Calculated properties

first intermediate in the aqueous cleavage of the Si-O bond of SiF3-OSiF3 (a cluster model of SiO2) by acid hydrolysis with H3O⁺, 3 further explicit waters, etchant at 1 mol/L, associative path; at this point: adduct by ωB97M-V/SMD//B3LYP-D4 -> Wiberg bond index of the Si–O bond to the leaving group 0.64, net atomic charge of the silicon centre from intrinsic atomic orbitals 2.07 e, leaving-oxygen IAO charge -1.02 e
PdBi (P63/mmc) by HSE06 (remark: not checked against measurements) -> ρ₀λ product along a (constant mean free path approximation) 9.73 ×10⁻¹⁶ Ω m², c-axis ρ₀λ figure of merit in the constant-mean-free-path approximation 12.0 ×10⁻¹⁶ Ω m², orientation-averaged ρ₀λ figure of merit in the constant-mean-free-path approximation 10.4 ×10⁻¹⁶ Ω m²